Relaxed structures from a DFT study of P on Si's site at the C core of the Lomer edge dislocation in SiC (F-43m)

They can include metastable forms and reference structures, such as a clean host or a free molecule. Learned potentials proposed many of the starting structures, and made any amorphous part.

The defect in the dipole's cell (C280PSi279, charge -1), relaxed in r2SCAN:
560
Lattice="15.3561 -15.482 -1.5404 15.3562 15.482 1.5401 0 0 12.3218" pbc="T T T"
Si 15.317 -13.82 0
C 13.914 -12.652 0.001
C 16.968 -12.725 0.001
Si 15.75 -9.397 0.001
Si 18.831 -9.443 0.001
Si 12.739 -9.322 0.002
Si 9.72 -9.205 0.013
C 20.432 -8.355 0.001
C 14.273 -8.268 0
C 17.313 -8.307 0.001
C 8.186 -8.195 -0.001
C 11.262 -8.219 -0.008
Si 6.649 -5.157 0.001
Si 9.728 -5.157 0
Si 12.738 -5.07 0
Si 15.737 -4.989 0.001
Si 18.825 -4.952 0.001
Si 21.965 -4.888 0.001
Si 25.116 -4.887 0
C 8.188 -4.177 0
C 5.178 -4.058 0
C 11.198 -4.059 0
C 14.167 -3.908 0
C 17.219 -3.862 0.001
C 20.342 -3.793 0.001
C 26.745 -3.79 -0.001
C 23.542 -3.694 0
Si 7.04 -1.037 0
Si 9.341 -1.036 0
Si 4.179 -0.675 0.001
Si 12.204 -0.675 0
Si 1.126 -0.583 0
Si 15.254 -0.584 0
Si 18.354 -0.523 0.001
Si 28.733 -0.519 0
Si 21.544 -0.384 0.001
Si 25.538 -0.38 0
C 15.067 -14.905 1.541
Si 14.079 -11.565 1.542
Si 17.127 -11.631 1.541
C 18.76 -10.562 1.542
C 15.664 -10.49 1.541
C 12.676 -10.377 1.54
Si 8.187 -7.178 1.544
Si 11.271 -7.189 1.539
Si 14.29 -7.196 1.54
Si 17.329 -7.191 1.541
Si 20.436 -7.202 1.541
Si 23.542 -7.206 1.54
C 6.64 -6.178 1.539
C 9.734 -6.178 1.539
C 12.775 -6.124 1.537
C 15.789 -6.085 1.54
C 18.869 -6.077 1.541
C 21.988 -6.039 1.541
Si 8.19 -3.172 1.541
Si 5.251 -3.014 1.541
Si 11.129 -3.013 1.54
Si 14.046 -2.82 1.54
Si 17.099 -2.757 1.541
Si 20.253 -2.667 1.542
Si 26.83 -2.668 1.54
Si 23.538 -2.539 1.541
C 6.772 -2.049 1.54
C 9.605 -2.049 1.54
C 3.93 -1.758 1.541
C 12.45 -1.759 1.54
C 15.471 -1.672 1.54
C 18.566 -1.614 1.541
C 28.526 -1.61 1.54
C 21.776 -1.482 1.542
C 25.313 -1.479 1.541
Si 6.239 1.438 1.541
Si 10.145 1.436 1.539
Si 3.05 1.599 1.541
Si 13.328 1.599 1.539
Si 16.413 1.661 1.54
Si 19.427 1.753 1.541
Si 27.655 1.754 1.541
Si 22.24 2.072 1.531
Si 24.84 2.073 1.529
C 8.186 2.409 1.54
C 4.78 2.654 1.541
C 11.597 2.656 1.538
C 14.764 2.759 1.538
C 17.815 2.831 1.539
C 20.701 3.046 1.541
C 26.382 3.046 1.54
C 23.541 3.339 1.483
Si 6.623 5.944 1.541
Si 9.751 5.942 1.539
Si 12.899 6.038 1.539
Si 15.979 6.083 1.539
Si 18.989 6.159 1.542
C 8.187 7.109 1.54
C 11.298 7.129 1.539
C 14.416 7.178 1.539
C 17.456 7.216 1.539
C 20.467 7.263 1.532
Si 18.995 10.411 1.54
Si 12.906 10.531 1.539
Si 15.996 10.492 1.54
C 14.515 11.623 1.54
C 17.567 11.575 1.54
Si 22.007 6.277 1.554
Si 15.318 -13.82 3.081
C 13.917 -12.652 3.081
C 16.97 -12.725 3.081
Si 15.752 -9.397 3.082
Si 18.832 -9.443 3.082
Si 12.742 -9.32 3.081
Si 9.728 -9.208 3.084
C 20.433 -8.355 3.081
C 14.277 -8.266 3.081
C 17.315 -8.306 3.082
C 8.186 -8.199 3.08
C 11.269 -8.212 3.079
Si 6.648 -5.16 3.081
Si 9.728 -5.159 3.081
Si 12.738 -5.072 3.08
Si 15.737 -4.989 3.081
Si 18.825 -4.952 3.082
Si 21.966 -4.888 3.082
Si 25.116 -4.886 3.081
C 8.188 -4.179 3.08
C 5.178 -4.06 3.08
C 11.198 -4.06 3.08
C 14.167 -3.91 3.08
C 17.219 -3.862 3.081
C 20.342 -3.793 3.082
C 26.745 -3.789 3.08
C 23.542 -3.694 3.081
Si 7.04 -1.037 3.081
Si 9.341 -1.036 3.08
Si 4.179 -0.675 3.081
Si 12.204 -0.675 3.08
Si 1.126 -0.583 3.081
Si 15.254 -0.584 3.08
Si 18.355 -0.522 3.081
Si 28.733 -0.518 3.08
Si 21.547 -0.371 3.079
Si 25.535 -0.367 3.078
C 5.897 0.377 3.081
C 10.482 0.376 3.079
C 2.799 0.515 3.082
C 13.581 0.516 3.079
C 16.667 0.577 3.08
C 19.76 0.675 3.08
C 27.327 0.677 3.081
C 22.723 1.082 3.071
C 24.361 1.083 3.071
Si 8.188 3.58 3.08
Si 4.91 3.763 3.082
Si 11.467 3.763 3.079
Si 14.604 3.85 3.079
Si 17.648 3.914 3.081
Si 20.598 4.094 3.085
Si 26.483 4.096 3.084
Si 23.54 4.292 3.079
C 6.595 4.782 3.081
C 9.777 4.782 3.079
C 12.969 4.922 3.078
C 16.064 4.994 3.079
C 19.051 5.106 3.08
C 22.011 5.263 3.08
C 25.072 5.263 3.079
Si 11.293 8.28 3.08
Si 14.402 8.29 3.079
Si 17.44 8.285 3.08
Si 20.459 8.292 3.08
C 9.742 9.445 3.08
C 12.862 9.408 3.08
C 15.943 9.4 3.079
C 18.955 9.359 3.078
Si 14.634 12.724 3.08
Si 17.69 12.661 3.08
C 16.266 13.812 3.08
C 15.068 -14.905 4.621
Si 14.079 -11.564 4.621
Si 17.128 -11.631 4.622
C 18.761 -10.562 4.622
C 15.665 -10.49 4.622
C 12.678 -10.376 4.621
Si 8.187 -7.183 4.621
Si 11.274 -7.187 4.621
Si 14.291 -7.195 4.621
Si 17.33 -7.191 4.622
Si 20.437 -7.202 4.622
Si 23.542 -7.206 4.621
C 6.64 -6.179 4.621
C 9.734 -6.179 4.621
C 12.778 -6.122 4.621
C 15.79 -6.084 4.622
C 18.869 -6.077 4.622
C 21.989 -6.038 4.622
Si 8.19 -3.173 4.621
Si 5.251 -3.015 4.621
Si 11.129 -3.014 4.62
Si 14.045 -2.821 4.621
Si 17.099 -2.757 4.622
Si 20.255 -2.663 4.621
Si 26.828 -2.664 4.619
Si 23.538 -2.535 4.621
C 6.772 -2.05 4.621
C 9.605 -2.05 4.62
C 3.93 -1.759 4.621
C 12.45 -1.759 4.62
C 15.47 -1.673 4.62
C 18.566 -1.613 4.621
C 28.526 -1.61 4.62
C 21.778 -1.476 4.62
C 25.311 -1.473 4.619
Si 6.239 1.438 4.621
Si 10.145 1.435 4.62
Si 3.051 1.599 4.622
Si 13.327 1.598 4.619
Si 16.412 1.661 4.62
Si 19.428 1.756 4.622
Si 27.654 1.757 4.622
Si 22.247 2.083 4.622
Si 24.834 2.085 4.621
C 8.186 2.409 4.62
C 4.78 2.654 4.622
C 11.596 2.656 4.618
C 14.762 2.759 4.619
C 17.812 2.83 4.62
C 20.697 3.047 4.622
C 26.387 3.047 4.621
C 23.541 3.319 4.612
Si 6.623 5.944 4.621
Si 9.751 5.942 4.62
Si 12.898 6.038 4.619
Si 15.976 6.084 4.62
Si 18.986 6.16 4.622
Si 21.999 6.273 4.624
C 8.187 7.109 4.621
C 11.297 7.129 4.62
C 14.414 7.179 4.619
C 17.452 7.217 4.62
C 20.46 7.271 4.62
Si 18.995 10.409 4.62
Si 12.905 10.531 4.62
Si 15.996 10.492 4.62
C 14.514 11.623 4.62
C 17.567 11.574 4.62
Si 15.318 -13.82 6.161
C 13.917 -12.652 6.161
C 16.97 -12.725 6.162
Si 15.753 -9.397 6.161
Si 18.832 -9.443 6.162
Si 12.742 -9.32 6.16
Si 9.728 -9.208 6.158
C 20.433 -8.355 6.162
C 14.277 -8.266 6.162
C 17.315 -8.306 6.162
C 8.186 -8.199 6.162
C 11.269 -8.212 6.162
Si 6.648 -5.16 6.161
Si 9.729 -5.159 6.16
Si 12.738 -5.072 6.162
Si 15.738 -4.989 6.162
Si 18.826 -4.951 6.162
Si 21.966 -4.886 6.162
Si 25.116 -4.885 6.161
C 8.188 -4.179 6.161
C 5.178 -4.06 6.162
C 11.198 -4.06 6.161
C 14.167 -3.909 6.162
C 17.219 -3.861 6.162
C 20.343 -3.79 6.162
C 26.744 -3.787 6.161
C 23.542 -3.692 6.161
Si 7.04 -1.037 6.161
Si 9.341 -1.036 6.16
Si 4.179 -0.675 6.161
Si 12.204 -0.675 6.16
Si 1.126 -0.583 6.161
Si 15.254 -0.584 6.161
Si 18.355 -0.521 6.162
Si 28.733 -0.517 6.161
Si 21.546 -0.372 6.162
Si 25.535 -0.368 6.161
C 5.898 0.376 6.161
C 10.482 0.376 6.16
C 2.799 0.515 6.162
C 13.58 0.516 6.159
C 16.666 0.577 6.16
C 19.759 0.675 6.161
C 27.328 0.676 6.161
C 22.722 1.071 6.162
C 24.361 1.072 6.161
Si 8.188 3.58 6.16
Si 4.91 3.763 6.162
Si 11.466 3.763 6.159
Si 14.603 3.851 6.159
Si 17.648 3.915 6.16
Si 20.599 4.096 6.162
Si 26.482 4.098 6.161
Si 23.54 4.285 6.161
C 6.596 4.782 6.162
C 9.777 4.782 6.16
C 12.969 4.923 6.159
C 16.063 4.994 6.159
C 19.05 5.107 6.161
C 22.011 5.264 6.162
C 25.072 5.264 6.161
Si 11.292 8.28 6.16
Si 14.401 8.29 6.16
Si 17.439 8.286 6.161
Si 20.456 8.294 6.161
C 9.741 9.446 6.161
C 12.861 9.409 6.16
C 15.941 9.4 6.16
C 18.953 9.362 6.161
Si 14.633 12.724 6.16
Si 17.69 12.66 6.161
C 16.266 13.812 6.161
C 15.067 -14.904 7.702
Si 14.078 -11.565 7.701
Si 17.127 -11.631 7.702
C 18.76 -10.562 7.702
C 15.664 -10.49 7.702
C 12.676 -10.377 7.702
Si 8.187 -7.178 7.698
Si 11.271 -7.189 7.702
Si 14.29 -7.196 7.702
Si 17.329 -7.191 7.702
Si 20.437 -7.202 7.702
Si 23.542 -7.206 7.701
C 6.64 -6.178 7.703
C 9.734 -6.178 7.702
C 12.775 -6.124 7.704
C 15.789 -6.085 7.702
C 18.869 -6.077 7.702
C 21.989 -6.038 7.702
Si 8.19 -3.172 7.7
Si 5.251 -3.014 7.701
Si 11.129 -3.013 7.701
Si 14.046 -2.82 7.702
Si 17.099 -2.756 7.702
Si 20.255 -2.663 7.704
Si 26.828 -2.664 7.702
Si 23.537 -2.535 7.703
C 6.772 -2.049 7.701
C 9.605 -2.049 7.701
C 3.93 -1.758 7.702
C 12.45 -1.759 7.701
C 15.471 -1.672 7.701
C 18.566 -1.613 7.702
C 28.526 -1.609 7.701
C 21.777 -1.476 7.704
C 25.311 -1.473 7.703
Si 6.239 1.438 7.701
Si 10.145 1.436 7.7
Si 3.051 1.599 7.702
Si 13.327 1.598 7.699
Si 16.412 1.661 7.701
Si 19.428 1.756 7.7
Si 27.654 1.757 7.7
Si 22.247 2.083 7.702
Si 24.834 2.085 7.701
C 8.186 2.409 7.701
C 4.78 2.654 7.702
C 11.596 2.656 7.699
C 14.762 2.759 7.699
C 17.812 2.831 7.7
C 20.697 3.047 7.702
C 26.387 3.047 7.701
C 23.541 3.319 7.711
Si 6.623 5.944 7.702
Si 9.751 5.942 7.7
Si 12.898 6.038 7.699
Si 15.976 6.084 7.7
Si 18.986 6.16 7.7
Si 21.999 6.273 7.699
C 8.187 7.109 7.701
C 11.297 7.129 7.7
C 14.414 7.179 7.7
C 17.452 7.217 7.701
C 20.46 7.271 7.703
Si 18.995 10.409 7.702
Si 12.904 10.532 7.701
Si 15.995 10.492 7.701
C 14.514 11.623 7.701
C 17.567 11.574 7.702
Si 15.316 -13.82 9.242
C 13.914 -12.652 9.242
C 16.968 -12.725 9.242
Si 15.75 -9.397 9.242
Si 18.831 -9.443 9.242
Si 12.739 -9.322 9.24
Si 9.72 -9.205 9.229
C 20.432 -8.355 9.242
C 14.273 -8.268 9.242
C 17.313 -8.307 9.242
C 8.186 -8.195 9.243
C 11.262 -8.219 9.25
Si 6.649 -5.157 9.241
Si 9.728 -5.157 9.241
Si 12.738 -5.07 9.242
Si 15.737 -4.989 9.242
Si 18.825 -4.952 9.242
Si 21.965 -4.888 9.242
Si 25.116 -4.887 9.241
C 8.188 -4.177 9.241
C 5.178 -4.058 9.242
C 11.198 -4.059 9.241
C 14.167 -3.908 9.242
C 17.219 -3.862 9.242
C 20.342 -3.793 9.242
C 26.745 -3.79 9.24
C 23.542 -3.694 9.241
Si 7.04 -1.037 9.241
Si 9.341 -1.036 9.241
Si 4.179 -0.675 9.242
Si 12.204 -0.675 9.241
Si 1.126 -0.583 9.242
Si 15.254 -0.584 9.241
Si 18.355 -0.522 9.242
Si 28.733 -0.518 9.241
Si 21.546 -0.371 9.245
Si 25.535 -0.367 9.244
C 5.897 0.377 9.242
C 10.482 0.377 9.24
C 2.799 0.516 9.242
C 13.581 0.516 9.24
C 16.667 0.577 9.241
C 19.76 0.675 9.242
C 27.327 0.677 9.242
Si 8.188 3.58 9.241
Si 4.91 3.763 9.242
Si 11.467 3.763 9.239
Si 14.604 3.85 9.239
Si 17.648 3.914 9.239
Si 20.598 4.094 9.238
Si 26.483 4.096 9.238
Si 23.54 4.292 9.244
C 6.595 4.782 9.242
C 9.777 4.782 9.24
C 12.969 4.922 9.239
C 16.064 4.994 9.24
C 19.051 5.106 9.242
C 22.011 5.263 9.243
C 25.072 5.263 9.243
Si 11.292 8.28 9.24
Si 14.401 8.29 9.24
Si 17.44 8.285 9.241
Si 20.459 8.292 9.243
C 9.741 9.446 9.241
C 12.861 9.409 9.24
C 15.943 9.4 9.241
C 18.955 9.359 9.244
Si 14.633 12.724 9.241
Si 17.69 12.662 9.241
C 16.266 13.812 9.242
C 22.723 1.082 9.252
C 24.361 1.083 9.252
C 15.067 -14.905 10.782
Si 14.071 -11.566 10.782
Si 17.123 -11.631 10.783
C 18.757 -10.562 10.783
C 15.657 -10.491 10.782
C 12.66 -10.376 10.782
Si 8.187 -7.175 10.782
Si 11.272 -7.184 10.782
Si 14.29 -7.195 10.782
Si 17.328 -7.191 10.783
Si 20.436 -7.202 10.783
Si 23.542 -7.206 10.782
C 6.64 -6.176 10.782
C 9.734 -6.176 10.782
C 12.776 -6.121 10.782
C 15.788 -6.085 10.782
C 18.868 -6.077 10.783
C 21.988 -6.039 10.782
Si 8.19 -3.171 10.782
Si 5.251 -3.013 10.782
Si 11.129 -3.013 10.781
Si 14.046 -2.819 10.782
Si 17.099 -2.757 10.782
Si 20.253 -2.667 10.783
Si 26.83 -2.668 10.78
Si 23.537 -2.539 10.782
C 6.772 -2.048 10.782
C 9.605 -2.048 10.781
C 3.929 -1.758 10.782
C 12.45 -1.759 10.781
C 15.471 -1.672 10.782
C 18.566 -1.614 10.782
C 28.526 -1.61 10.781
C 21.776 -1.482 10.782
C 25.313 -1.479 10.781
Si 6.239 1.438 10.782
Si 10.145 1.436 10.781
Si 3.05 1.599 10.783
Si 13.328 1.599 10.78
Si 16.413 1.661 10.781
Si 19.427 1.754 10.781
Si 27.654 1.754 10.781
Si 22.24 2.072 10.793
Si 24.84 2.073 10.793
C 8.186 2.409 10.781
C 4.78 2.654 10.783
C 11.597 2.656 10.779
C 14.764 2.759 10.78
C 17.815 2.831 10.78
C 20.701 3.046 10.782
C 26.382 3.046 10.781
C 23.541 3.339 10.839
Si 6.623 5.944 10.782
Si 9.751 5.942 10.781
Si 12.899 6.038 10.78
Si 15.978 6.083 10.78
Si 18.989 6.159 10.78
Si 22.007 6.277 10.769
C 8.187 7.109 10.781
C 11.298 7.129 10.78
C 14.416 7.178 10.78
C 17.456 7.216 10.782
C 20.467 7.263 10.79
Si 18.995 10.411 10.782
Si 12.905 10.531 10.781
Si 15.996 10.493 10.781
C 14.515 11.623 10.781
C 17.566 11.575 10.782
C 5.897 0.377 12.323
C 10.482 0.377 12.321
C 2.799 0.516 12.323
C 13.581 0.516 12.32
C 16.667 0.577 12.321
C 19.76 0.674 12.321
C 27.327 0.676 12.322
C 22.721 1.06 12.323
C 24.362 1.06 12.322
Si 8.188 3.58 12.321
Si 4.909 3.763 12.323
Si 11.468 3.763 12.32
Si 14.607 3.85 12.32
Si 17.656 3.913 12.321
Si 20.6 4.078 12.322
Si 26.481 4.081 12.322
P 23.54 4.277 12.322
C 6.595 4.782 12.322
C 9.778 4.782 12.321
C 12.972 4.922 12.32
C 16.071 4.994 12.32
C 19.067 5.107 12.322
C 22.066 5.233 12.322
C 25.016 5.232 12.322
Si 11.293 8.28 12.321
Si 14.402 8.29 12.321
Si 17.441 8.285 12.322
Si 20.458 8.297 12.322
C 9.742 9.445 12.321
C 12.862 9.408 12.321
C 15.943 9.4 12.321
C 18.955 9.362 12.322
Si 14.634 12.724 12.321
Si 17.69 12.662 12.322
C 16.266 13.812 12.322
